Relaxed structures from a DFT study of gaseous SeMe(tBu); name: (tert-butyl)(methyl)selenium

They can include metastable forms and fragments. An ion may have rearranged or come apart. Learned potentials proposed many of the starting structures.

The neutral form of SeMe(tBu) (5 C, 12 H and 1 Se atoms, singlet), relaxed in ωB97X-D3(BJ):
18
pbc="F F F"
Se 0.278 -0.29 -1.726
C 1.412 -1.748 -1.152
H 0.844 -2.493 -0.579
H 1.79 -2.221 -2.069
H 2.265 -1.383 -0.565
C -1.222 1.592 -0.344
C -0.322 0.407 0.015
C -1.119 -0.657 0.769
C 0.875 0.878 0.841
H -1.617 2.055 0.576
H -0.664 2.361 -0.902
H -2.077 1.271 -0.959
H -0.497 -1.532 1.014
H -1.98 -1.001 0.176
H -1.495 -0.242 1.721
H 0.526 1.321 1.791
H 1.547 0.044 1.094
H 1.457 1.638 0.298

The cation of SeMe(tBu) (5 C, 12 H and 1 Se atoms, charge +1, doublet), relaxed in ωB97X-D3(BJ):
18
pbc="F F F"
Se 1.677 -0.124 0.407
C 1.529 -2.015 0.195
H 0.617 -2.37 0.695
H 1.477 -2.234 -0.883
H 2.426 -2.472 0.632
C -0.622 -0.12 -1.297
C -0.143 0.521 0.005
C 0.02 2.038 -0.119
C -1.012 0.135 1.207
H 0.057 0.087 -2.138
H -1.6 0.322 -1.547
H -0.769 -1.206 -1.203
H 0.421 2.487 0.803
H 0.669 2.315 -0.964
H -0.972 2.48 -0.299
H -2.02 0.545 1.034
H -0.638 0.564 2.149
H -1.116 -0.954 1.321

The anion of SeMe(tBu) (5 C, 12 H and 1 Se atoms, charge -1, doublet), relaxed in ωB97X-D3(BJ):
18
pbc="F F F"
Se 0.594 -0.605 -2.644
C 1.35 -2.011 -1.496
H 0.63 -2.834 -1.352
H 2.263 -2.437 -1.945
H 1.617 -1.62 -0.499
C -1.363 1.816 0.123
C -0.55 0.809 0.88
C -1.083 -0.589 0.936
C 0.936 0.998 0.883
H -2.438 1.743 0.364
H -1.028 2.849 0.322
H -1.248 1.629 -0.966
H -0.518 -1.218 1.647
H -0.994 -1.054 -0.069
H -2.15 -0.61 1.221
H 1.216 2.04 1.119
H 1.435 0.329 1.605
H 1.333 0.766 -0.13
